Calculated properties

| formula | space group | theory | lowest zone-center optical phonon frequency (negative if imaginary) [1/cm] |
|---|---|---|---|
| Zr2AuZn | Pmm2, #25 | PET-OMat-S (machine-learned potential) | 74.13 |